Calculated properties

[r2SCAN+rVV10] trigonal Bi2Ir2PtTe4 in P-3m1: shear modulus of elasticity = 21 GPa, Young modulus = 57 GPa